Simulation summary

rev-vdW-DF2 gives the band of the bend of SiH bonded to three Si (2 modes per cell) at the reacting site after the step Ge2H6(g) → Ge2H5* + H* (at neighbouring atoms of two dimers in one row (bare Si and bare Ge)) on Si(001)-2×1 surface without adsorbates (simulation cell of 2.4 nm²) (remark: the product may have lower forms) a harmonic wavenumber (intensity-weighted mean) of 601 cm-1.

HISS + one-dimensional multiphonon theory with HSE06 coupling gives the complex formed by the hydrogen interstitial and carbon at the silicon position in zincblende SiGe in F-43m (chemically ordered alloy, total spin moment of 0 μ_B in the +1 charge state and 1 μ_B in the 0 charge state) (remark: the same atoms are lower as another defect; such values missed their lab check badly, and real capture can be far faster) a direct multiphonon capture cross-section at 300 K (hole capture at charge 0) of 3.4e-15 cm².

DLPNO-CCSD(T)/CBS//B3LYP-D4 plus ωB97M-V/SMD solvation gives Ge–H bond cleavage in GeH3-H via acid hydrolysis with H3O⁺ in water (direct mechanism with no adduct intermediate, 3 additional explicit waters, etchant concentration 1 mol/L) (remark: this method missed its lab check) a Gibbs energy of the reactant complex relative to the separated reactants (25 °C) of 33.0 kJ/mol, a Gibbs energy of the transition state relative to the separated reactants (Ge-O forms, Ge-H breaks and 2 H transfers, 25 °C) of 154.8 kJ/mol and a Gibbs energy of the product complex relative to the separated reactants (25 °C) of 26.0 kJ/mol.

rev-vdW-DF2 predicts that subsurface interstitial B under the Al/Rh-terminated RhAl(110) surface (1.3 B atoms/nm², most stable site up to 2.15 Å deep) has a largest displacement of a host atom of 1.19 Å and a strain energy of the host lattice of 1.62 eV.

r²SCAN+rVV10 gives wurtzite Al0.67Sc0.33N alloyed with Mg and Si at 4.17% and 4.17% of the cation sites, respectively (cell relaxed to zero stress, single Al28Sc16Si2Mg2N48 SQS, all units switched together via the layered hexagonal phase) a volume per cation site (at the transition state) of 22.06 Å³, a c/a ratio (at the transition state) of 1.289 and a calculated band gap (at the transition state) of 2.10 eV.

optB88-vdW on rev-vdW-DF2 geometries predicts that an ordered monolayer of the thiol C4H10S (R-SH → RS* + ½ H2, R = butyl) on (110) face of bare niobium (remark: not checked against measurements; a small difference, which magnifies errors) has a reaction energy per added molecule (on going from 3.72 to 4.34 per nm², negative if favourable) of -3.1 eV and a reaction energy per added molecule (on going from 4.34 to 5.21 per nm², negative if favourable) of -2.0 eV.

r²SCAN with a full core hole predicts that an O atom (neighbours Ga at 1.89 Å (which has 4 O), Ga at 1.90 Å (4 O), Ga at 2.02 Å (4 O); 1.98 Å from the defect) at an O vacancy (charge 0; the missing O was bonded to 3 Ga; nearest metals Ga at 1.5 Å, Ga at 1.7 Å, Ga at 1.9 Å, Ga at 3.6 Å and Ga at 3.6 Å) in non-crystalline In-Ga oxide of metal composition In:Ga = 1:5 (remark: such values missed their lab check; a learned potential made the glass) has a shift of the onset of the O K-edge absorption (relative to the same atom without the defect) of -0.12 eV and a shift of the centroid of the O K-edge absorption (relative to the same atom without the defect) of 0.23 eV.

RPBE gives diffusion of the interstitial Cl along the Σ7 (21-30) twin boundary in WC-type TaN (remark: not checked against measurements; the defect's lowest form includes an antisite, and might come apart; some host atoms leave their sites in the lowest form) a segregation energy from the same defect in bulk TaN (negative if bound) of -7.89 eV.

HSE06 ΔSCF on r²SCAN+rVV10 geometries predicts that a surface Zr atom (bonded to 6 O, and to C of the adsorbate; 1.8 Å below the adsorbate-free surface's top heavy atom) beside reacted CF2 (split into CHFO (with OH from the slab, on Zr) and F (on Zr)) on (-111)-oriented monoclinic ZrO2 after surface hydroxylation (4.5 × 10¹⁴ OH/cm² in bridging sites) (adsorbate coverage of 0.75 per nm²) (remark: its lab check passed, but had no case like this; its calibration, in a metal, may not carry over; other products may be lower; less sure for a transition metal in a compound) has a core-level Zr 3d5/2 binding energy (from the vacuum level of the adsorbate-free surface, calibrated to one measured line) of 186.11 eV.

optB86b-vdW on r²SCAN geometries gives Ga on C's site in NbC in Fm-3m (remark: not checked against measurements) a solution energy (against bulk Ga and diamond) of 3.58 eV.

ωB97M-V//ωB97X-D3(BJ) predicts that the vapor-phase conversion of SiCl4 and GeH3 into SiCl3 and GeH3Cl by an abstraction mechanism (remark: this method missed its lab check on activation energies) has an activation enthalpy at 298 K (from separated reactants, doublet path) of 90.1 kJ/mol.

LC-ωPBE-D3(BJ)/SMD//B3LYP-D4 predicts that the aqueous cleavage of the Ti-O bond of Ti(OH)F2-OTi(OH)3 (a cluster model of TiO2) by F⁻ (3 further explicit waters, etchant at 1 mol/L, an alternative to the lowest path found, a path on which the metal first binds the new group) (remark: this method missed its lab check; rough, as a constrained structure stands in for a saddle; the metal has fewer neighbors than in many solids, so may react far more easily than its film; the metal may hold too few waters; ωB97M-V's barriers on metals are below measured ones; forms with a further bridge, which can be much lower, were left out) has a Gibbs energy barrier at 25 °C (largest rise from the reactants or any minimum reached first) of 44.2 kJ/mol.